4H-silver (space group P6₃/mmc, #194), substitutional Ga (Ga_Ag) (site 2 of 2), doped with 6.25% gallium by HISS => electronic DOS in a window of about ±0.4 eV centered on the Fermi energy 0.273 states/eV per atom
CaK₂O₄Sn (space group P2/m, #10), neutral Ca antisite on the Sn site (Ca_Sn), 32-atom supercell by LDA => net magnetic moment of the simulation cell (spin only) 1.999 Bohr magnetons, largest atomic spin magnetic moment 0.307 Bohr magnetons
Li₃PrSb₂ (space group P3̄m1, #164) by WC => net spin moment 0.33 μB/atom
CoNi5Cu4 (space group P4/mmm), (110) surface, 5.2 Å film by PBEsol => surface energy per unit area 2.41 J/m^2
2H-CuO₂Y (space group P6₃/mmc, #194), Si on the Cu site (Si_Cu), doped with 25% silicon by HSE06 => computed largest energy gap near the Fermi level 0.642 eV, computed electronic gap between occupied and empty levels 0.000 eV [measured: undoped CuO2Y (phase not stated): optical gap = 3.5 eV]
ScS (space group P63/mmc), Ti substituting for Sc, 1 in 18 by optB88-vdW (remark: doubtful: it includes the strain energy of another functional's geometry) => energy of substitution 1.21 eV
PdS₆Ta₂ (space group C2/m, #12), Ir on the Ta site (Ir_Ta), site fraction 1/6 by r²SCAN+D3(BJ)+SOC (remark: doubtful: the average over energy may be far from the value at the Fermi level itself, and can even change the other way) => electronic DOS in a window of about ±0.4 eV centered on the Fermi energy 0.113 states/eV per atom
Ir₄Mg₃Nb (space group P4/mmm, #123), Pb on the Mg site (Pb_Mg) (site 3 of 3), site fraction 1/12 by r2SCAN => electronic DOS in a window of about ±0.4 eV centered on the Fermi energy 0.179 states/eV per atom
NiO₆Sr₂U (space group Fm3̄m, #225) by PET-OMat-S (machine-learned potential) => modulus of rigidity (Hill average) 49.68 GPa, Hill Young's modulus EH 130.6 GPa, second-order elastic constant C11 192.9 GPa, second-order elastic constant C12 79.03 GPa, second-order elastic constant C44 45.37 GPa, maximum zone-centre phonon frequency ω_max of the modelled cell 761.7 cm-1
Br₃Cs₄H (space group Cmmm, #65), Te on the Br site (Te_Br) (site 1 of 2), doped with 16.7% tellurium by HSE06 (remark: doubtful) => unit-cell parameter a 10.27 Å, lattice constant b 14.40 Å, lattice parameter c 5.132 Å
Hf₄S₃Se₄Te (space group Pm, #6), neutral S monovacancy (V_S) (site 2 of 3), 24-atom supercell by PBEsol (remark: doubtful: the moment doesn't fit the electron count, so bands are partly filled on this k-mesh) => net magnetic moment of the simulation cell (spin only) 1.504 Bohr magnetons, largest atomic spin magnetic moment 0.522 Bohr magnetons
Co₃Fe₂Ni₂Pt (space group Cmmm, #65) by r2SCAN => net spin moment 1.65 μB/atom
Al₂CaZn₂ (space group I4/mmm, #139) by HSE06 (remark: doubtful: it includes the strain energy of another functional's geometry) => E_f -0.28 eV/atom
Ga₂GeO₅ (space group Cmcm, #63), (001) slab, 14.4 Å thick layer by PBEsol => IP 7.05 eV
SnZr₈, (110) film, approx. thickness: 14 Å, orientation: {100} (parent cubic basis) by PBEsol => workfunction 4.09 eV
F₂OPt (space group Pca2₁, #29), sheet, 2L by r²SCAN+D3(BJ) => IP 9.30 eV
AsBaO₅Pd (space group C2/c, #15), Te on the As site (Te_As), site fraction 1/4 by MGGAC (remark: doubtful) => net magnetic moment of the simulation cell (spin only) 0.332 Bohr magnetons, largest atomic spin magnetic moment 0.120 Bohr magnetons
C₃Hf₄N₃Y₂ (space group P2/m, #10) by r2SCAN => average nearest-neighbor distance around Y (CN = 6) 2.457 Å
Al₄Rh₃ (space group R3̄m, #166) by PBEsol => frequency of the lowest Γ-point optical mode (negative values denote imaginary frequencies) 120.8 cm-1
HfMo₂O₁₀Zr (space group P1̄, #2) by HSE06 (remark: doubtful: it relaxed to a cell whose proportions differ from the given one's by over 8%) => volume 17.3 Å³/atom
Zr2IrCo3 (space group R-3m), neutral Zr vacancy, 24-atom cell by r2SCAN => electronic DOS in a window of about ±0.4 eV centered on the Fermi energy 0.911 states/eV per atom, near-EF spin polarization -39.59 %, net magnetic moment of the simulation cell (spin only) 15.69 Bohr magnetons, largest atomic spin magnetic moment 1.760 Bohr magnetons
Rb2KOCl (space group Cmcm), neutral Li interstitial, 30-atom cell, from the pure elements by HSE06 (remark: doubtful: it includes the strain energy of another functional's geometry) => E_form 0.44 eV
AlAs₂Ga₅P₄ (space group Pm, #6), Pb on the Ga site (Pb_Ga) (site 3 of 5), doped with 20% lead by PBEsol => computed largest energy gap near the Fermi level 0.202 eV, computed electronic gap between occupied and empty levels 0.000 eV
Cr₂GeO₆Zn (space group R3, #146) by r2SCAN => largest atomic spin magnetic moment 2.615 Bohr magnetons